CaCsClBr2 [Cmcm] by PET-MAD-S 1.6 (machine-learned potential) => bulk elastic modulus 21 GPa